Within r2SCAN meta-GGA, intermetallic CaMg6Ag6 (No. 71) is found to have a real part of the relative permittivity at 633 nm of -19 and an ε″(633 nm) of 6.0.

intermetallic SrCa2RhIn (No. 123) was studied in r2SCAN meta-GGA, where its real part of the relative permittivity at 633 nm equals -0.22 and its ε″(633 nm) equals 11.

Within r²SCAN+rVV10, Ga3AsTe3 (No. 8) is found to have a real part of the relative permittivity at 633 nm of 15 and an ε″(633 nm) of 3.9.

Within r2SCAN meta-GGA, intermetallic ScPd2Ga (No. 225) is found to have a real part of the relative permittivity at 633 nm of -5.4 and an ε″(633 nm) of 6.7.

Within r2SCAN meta-GGA, palladium copper telluride (Pd8Cu2Te) (No. 12) is found to have a real part of the relative permittivity at 633 nm of -8.9 and an ε″(633 nm) of 21.

titanium molybdenum arsenide (TiMoAs) (No. 189) was studied in r2SCAN meta-GGA, where its real part of the relative permittivity at 633 nm equals 7.8 and its ε″(633 nm) equals 37.

radium strontium arsenide (RaSrAs6) (No. 8) was studied in r²SCAN+rVV10, where its real part of the relative permittivity at 633 nm equals 14 and its ε″(633 nm) equals 6.0.

scandium vanadium indium nitride (Sc2VInN) (No. 123) was studied in r2SCAN meta-GGA, where its real part of the relative permittivity at 633 nm equals 13 and its ε″(633 nm) equals 21.

intermetallic Ca2MgCu3 (No. 194) was studied in r2SCAN meta-GGA, where its real part of the relative permittivity at 633 nm equals -14 and its ε″(633 nm) equals 6.0.

Within r2SCAN meta-GGA, intermetallic YSc2Pd4Ga (No. 166) is found to have a real part of the relative permittivity at 633 nm of -5.1 and an ε″(633 nm) of 11.

lanthanum platinum aluminum silicide (LaPtAl2Si) (No. 107) was studied in r2SCAN meta-GGA, where its real part of the relative permittivity at 633 nm equals 3.5 and its ε″(633 nm) equals 22.

Within r2SCAN meta-GGA, LaC (C2/m) is found to have a real part of the relative permittivity at 633 nm of -0.53 and an ε″(633 nm) of 10.

Within r2SCAN meta-GGA, intermetallic Sc2Ni9Cu (No. 123) is found to have a real part of the relative permittivity at 633 nm of -6.9 and an ε″(633 nm) of 26.

Within r2SCAN meta-GGA, intermetallic Sc4PtZn3 (No. 123) is found to have a real part of the relative permittivity at 633 nm of -1.8 and an ε″(633 nm) of 14.

intermetallic La3YBi4 (No. 65) was studied in r²SCAN+rVV10, where its real part of the relative permittivity at 633 nm equals 10 and its ε″(633 nm) equals 11.

Within r2SCAN meta-GGA, intermetallic PrPdIn2 (No. 107) is found to have a real part of the relative permittivity at 633 nm of 1.3 and an ε″(633 nm) of 23.